First-principles data

We ran EAM (force field) on Cu3Au-type PtNi3 and found that its B0 is 211 GPa.
When a sheet of ZrTe2 (+1% uniaxial strain along a shortest lattice vector, other dimensions held) is calculated with DFT-LDA, the near-Fermi-level density of states (DOS, window half-width ≈ 0.2 eV) is 0.302 states/eV per atom, the E_strained − E_unstrained is 0.793 meV atom⁻¹ and the 2D uniaxial stress σ (positive in tension) is 0.443 N/m.
When a two-dimensional crystal of MoW2S4Se2 (biaxial in-plane strain ε = +3%) is calculated with HSE03, the theoretical Eg (direct) is 1.795 eV.
We ran MACE-MPA-0 (machine-learned potential) on GaScAl2O6 in R3 (+1.6% biaxial strain in the (11-20) plane) and found that its E_strained − E_unstrained is 5.136 meV atom⁻¹ and its average in-plane stress (tensile positive) is 5.106 GPa.
When Ru3TiCN3 in #156 (in the unit cell of TiMo3CN3) is calculated with LAK, the magnetization M is 0.14 μB/atom.
We ran DFT (PBEsol) on CaGa2Al2 in C2/m and found that its average of the 16 shortest interatomic distances from the Ca site is 3.392 Å.
When MgCdPb2O6 in R3 is calculated with r2SCAN meta-GGA, the directionally averaged hole effective mass (harmonic mean) is 2.462 m_0.
We ran HSE06 hybrid DFT on ceria (CeO2) (under uniaxial strain of +3% in the [111] direction) and found that its theoretical bandgap is 3.44 eV. Measurements on unstrained CeO2 (cubic, Fm-3m) find a band gap of 3.2 eV.